Simulation summary

DFT-PBEsol predicts that TaRu7 in Fm-3m has a density of states within about 0.2 eV of the Fermi energy of 0.908 states/eV per atom.
DFT-PBEsol gives Fe4PtMn3 in C2/m (remark: doubtful) a density of states within about 0.2 eV of the Fermi energy of 1.120 states/eV per atom, a spin polarization ratio near the Fermi energy of -10.25 % and a largest local spin magnetic moment μ_spin of 2.076 μ_B.
DFT-r2SCAN gives Nb3Ga2 in P4/mbm (at the lattice parameters of Nb3Sn2) a density of states within about 0.2 eV of the Fermi energy of 0.465 states/eV per atom.
DFT-PBEsol predicts that Zr2Ag in Cmmm (at the lattice parameters of Ti2Ag) has a density of states within about 0.2 eV of the Fermi energy of 1.307 states/eV per atom.
DFT-HSE06 gives OsRhPtNi in Pmmm a density of states within about 0.2 eV of the Fermi energy of 0.770 states/eV per atom and a mean Fermi speed of 6.037 10⁵ m/s.
rVV10+SOC gives A-type Ce2O3 a density of states within about 0.2 eV of the Fermi energy of 1.658 states/eV per atom, a largest local spin magnetic moment μ_spin of 0.863 μ_B and a highest atom-resolved orbital moment mL in absolute value of 0.544 μ_B.
DFT (LDA) predicts that Hf2ZrCo3 in P4/mmm has a density of states within about 0.2 eV of the Fermi energy of 1.059 states/eV per atom and a largest local spin magnetic moment μ_spin of 0.000 μ_B.
DFT-PBEsol gives Pt2NiSn in P4/mmm a density of states within about 0.2 eV of the Fermi energy of 0.398 states/eV per atom, a mean Fermi speed of 2.352 10⁵ m/s, a Hill-averaged shear modulus GH of 81.38 GPa, an E_VRH of 217.0 GPa, an elastic modulus C11 of 304.7 GPa and an elastic modulus C12 of 178.4 GPa.
DFT-HSE06 gives TiGa3 in Pm-3m (at the lattice parameters of TiAl3) a density of states within about 0.2 eV of the Fermi energy of 0.488 states/eV per atom and a mean Fermi speed of 6.160 10⁵ m/s.
vdW-DF-C09 predicts that Y2Ni4AlSi3 in P-4m2 (+1.6% (001) biaxial strain) (remark: doubtful) has a density of states within about 0.2 eV of the Fermi energy of 0.531 states/eV per atom.
TM predicts that Sn4GeSiC2 in Pm (at 2 GPa) has a density of states within about 0.2 eV of the Fermi energy of 0.226 states/eV per atom.
DFT (LDA) gives MnCo in Pm-3m a density of states within about 0.2 eV of the Fermi energy of 1.040 states/eV per atom, a mean Fermi speed of 2.878 10⁵ m/s, a spin polarization ratio near the Fermi energy of 76.42 %, a largest local spin magnetic moment μ_spin of 2.495 μ_B, a MAE (positive for easy axis) of 0.000 meV/atom and a uniaxial magnetocrystalline anisotropy constant Ku (positive for easy axis) of 0.000 MJ/m³.
DFT-PBEsol predicts that Ca2MgPt4Ge3 in P-4m2 (-1% (110) biaxial strain) has a density of states within about 0.2 eV of the Fermi energy of 0.553 states/eV per atom, an E_strain of -0.422 meV/atom and an average in-plane stress (σxx + σyy)/2 (tensile > 0) of 0.174 GPa.
rVV10 predicts that W6SeS3 in Amm2 has a density of states within about 0.2 eV of the Fermi energy of 0.755 states/eV per atom.
DFT-PBEsol gives BaIrCu2 in R-3m a density of states within about 0.2 eV of the Fermi energy of 0.541 states/eV per atom, a mean Fermi speed of 4.097 10⁵ m/s, a Hill-averaged shear modulus GH of 27.16 GPa, an E_VRH of 73.26 GPa, an elastic modulus C11 of 197.6 GPa and an elastic modulus C12 of 92.68 GPa.
HSE03 gives LaYFe2CSi2 in Cm a density of states within about 0.2 eV of the Fermi energy of 0.300 states/eV per atom.
rev-vdW-DF2 predicts that Ge3Pb2C3 in P-6m2 has a density of states within about 0.2 eV of the Fermi energy of 0.445 states/eV per atom.
BEEF-vdW gives BC2V6 in R-3 (+1% biaxial strain in the (0001) plane, other dimensions held) a density of states within about 0.2 eV of the Fermi energy of 0.862 states/eV per atom.
r2SCAN+D3(BJ) gives TaWTiS6 in Cm a density of states within about 0.2 eV of the Fermi energy of 0.348 states/eV per atom.
LDA (VWN) predicts that Ni2AuZn in P4/mmm (under 2.5 GPa pressure) has a density of states within about 0.2 eV of the Fermi energy of 1.132 states/eV per atom, a mean Fermi speed of 2.493 10⁵ m/s and a largest local spin magnetic moment μ_spin of 0.000 μ_B.
DFT-r2SCAN gives VAu5As in P4/mmm (remark: not the ground state) a density of states within about 0.2 eV of the Fermi energy of 0.725 states/eV per atom, a spin polarization ratio near the Fermi energy of 46.37 %, a largest local spin magnetic moment μ_spin of 2.659 μ_B and an orbital magnetic moment μL of the most magnetic species of 0.060 μ_B.
rVV10 gives CrRh5 in Cmmm a density of states within about 0.2 eV of the Fermi energy of 0.976 states/eV per atom, a spin polarization ratio near the Fermi energy of 22.33 % and a largest local spin magnetic moment μ_spin of 1.310 μ_B.
PBEsol+SOC predicts that Zr4Ru in R-3m (at the lattice parameters of Ti4Ru) has a density of states within about 0.2 eV of the Fermi energy of 0.689 states/eV per atom.
DFT (LDA) gives Ti2PdRh5 in I4/mmm a density of states within about 0.2 eV of the Fermi energy of 0.832 states/eV per atom.
r2SCAN-L gives Cu7Si2 in P-3m1 (under 12 GPa pressure) a density of states within about 0.2 eV of the Fermi energy of 0.231 states/eV per atom.
DFT-r2SCAN gives NbMoCdC in P-3m1 a density of states within about 0.2 eV of the Fermi energy of 0.563 states/eV per atom.
r2SCAN+rVV10 predicts that Ca2Au3Ga in R-3m (at the lattice parameters of Ca2Pd3Ga) has a density of states within about 0.2 eV of the Fermi energy of 0.399 states/eV per atom.
DFT-r2SCAN gives DyLuNi2Ga4 in Amm2 (remark: not the ground state) a density of states within about 0.2 eV of the Fermi energy of 0.655 states/eV per atom, a spin polarization ratio near the Fermi energy of -46.05 % and a largest local spin magnetic moment μ_spin of 4.843 μ_B.
DFT-HSE06 gives CrMn3 in Pm-3m a density of states within about 0.2 eV of the Fermi energy of 0.549 states/eV per atom and a mean Fermi speed of 7.369 10⁵ m/s.
SOGGA predicts that Ti2NbS3Te3 in P3m1 (at the lattice parameters of Hf2NbS3Te3) has a density of states within about 0.2 eV of the Fermi energy of 0.736 states/eV per atom.
TM predicts that B2 RhGa in Pm-3m has a density of states within about 0.2 eV of the Fermi energy of 0.401 states/eV per atom and a mean Fermi speed of 4.781 10⁵ m/s.
DFT-r2SCAN predicts that PdCo2Sn2 in Pmma has a density of states within about 0.2 eV of the Fermi energy of 0.593 states/eV per atom, a spin polarization ratio near the Fermi energy of -27.14 % and a largest local spin magnetic moment μ_spin of 1.089 μ_B.